Calculated properties

The (001) surface plane of tetragonal Ca₈Y [No. 139] (film thickness 10.9 Å) was studied in r2SCAN+SOC (remark: doubtful: it includes the strain energy of another functional's geometry), where its γ_surf equals 0.53 J m⁻².

Within DFT-r2SCAN, the (100) surface plane of orthorhombic NaIO₃ (sodium iodate) [No. 62] (film thickness 6.4 Å) is found to have a γ_surf of 0.35 J m⁻².

Within BLYP, the (001) surface plane of monoclinic LaRuSn [No. 12] (film thickness 14.9 Å) (remark: doubtful: it includes the strain energy of another functional's geometry) is found to have a γ_surf of 0.57 J m⁻².

Within DFT-PBEsol, the (001) surface plane of monoclinic Al₂Au₅Zn₂ [No. 12] (film thickness 5.2 Å) is found to have a γ_surf of 0.74 J m⁻².

The (001) surface plane of cubic AsPtSb [No. 198] (film thickness 15.6 Å) was studied in revTPSS (remark: doubtful: it includes the strain energy of another functional's geometry), where its γ_surf equals 1.00 J m⁻².

The (110) surface of LiSb3O4Cl2 [Amm2] (7.5 Å film) was studied in DFT-HSE06, where its γ_surf equals 0.19 J m⁻².

The (101̄0) surface plane of rhombohedral GaNi₂Y [No. 166] (film thickness 11.8 Å) was studied in MACE-MPA-0 (machine-learned potential), where its γ_surf equals 1.43 J m⁻².

Within DFT-r2SCAN, the (110) surface of Pb5S3Se2 [C2/m] (8.0 Å film) is found to have a γ_surf of 0.38 J m⁻².